DFT results

compound & space group & theory & remark & ΔE_mix vs. Fm-3m CaF₂ and Fm-3m MgF₂ [meV per atom] \\
\hline
Ca₃MgF₈ & Pm-3m & PBE & doubtful: the cell and its end members may not have kept one structure & 30.03 \\